DFT results

Within LDA, a one-monolayer-thick NbOI2 nanosheet adopting the NbOI2 structure type (at -1% biaxial strain, relaxed from a polar start) (remark: the same calculation in r2SCAN+rVV10 missed its lab check; it has no polar well) is found to have a polar displacement of the metals along the metal-oxygen chain axis of 0.000 Å.
bulk CdTe (F-43m) in which 1.56% of the cadmium sites are occupied by sodium (impurity density 2.3×10²⁰ cm⁻³) (periodic array of neutral dopants, at the undoped r2SCAN+rVV10 lattice, no spin-orbit coupling) was studied in LAK on r2SCAN geometries (remark: not checked against measurements), where its number of free holes per dopant equals 1.